Calculated properties

| formula | symmetry | case | method | remark | result | lab value |
|---|---|---|---|---|---|---|
| Nb2ZrTiO8 | Pm | - | GGA-PBEsol | - | density 5.923 g/cm³; mean distance to the nearest neighbour 2.029 Å; lattice constant a 5.283 Å; lattice constant b 3.260 Å; lattice constant c 7.715 Å; β of the conventional cell 107.1 ° | - |
| MnP-type nickel monosilicide | - | (001) surface, 8.3-Å-thick slab | GGA-PBEsol | - | density of states within about 0.2 eV of the Fermi level 0.430 states/eV per atom | - |
| fluorite-type SrCl2 | Fm-3m | - | r²SCAN | - | lattice constant a 6.993 Å | a = 6.99 Å (CaF2 type) |
| Ge3Si3N8 | P-6 | substitutional aluminum on the silicon site, 1-in-6 replacement | GGA-PBEsol | - | lattice constant a 7.875 Å; lattice constant c 3.008 Å; mean distance from the doped site to its 4 nearest neighbours 1.844 Å; change in volume per atom 1.750 % | - |
| ThRh2Si2 | I4/mmm | substitutional gallium on the silicon site, 1-in-10 replacement | SevenNet-l3i5 (machine-learned potential) | - | substitution energy 0.52 eV | - |
| AlSi2TaO8 | I-4m2 | - | HSE06@PBE | - | calculated widest gap near the Fermi level 6.011 eV; calculated gap between filled and empty levels 6.011 eV | - |
| Ru3Pt | Imm2 | (100) surface, 6.8 Å film | GGA-PBEsol | - | surface energy 3.30 J/m2 | - |
| Sn2ZrTiO6 | P4mm | - | LDA+U | - | mean electron mass 0.30 m_e | - |
| Co3Fe | Pm-3m | (111) surface, 4.0-Å-thick slab | GGA-PBE | - | net moment 1.90 μB/atom | - |
| SnGeSi2O8 | C2 | - | SevenNet-0+D3(BJ) (machine-learned potential) | - | volume 14.8 Å³/atom | - |
| Sc2GaAlO6 | Cm | neutral vacancy on the oxygen sublattice (next to 2 Al and 1 Sc), 30-atom supercell, referenced to the pure elements | r²SCAN+D3(BJ)-ATM | doubtful: it includes the strain energy of another functional's geometry | defect formation energy 6.33 eV | - |
| Zr4MoC5 | R-3m | - | GGA-PBE | - | lattice constant a 3.278 Å; lattice constant c 40.12 Å | - |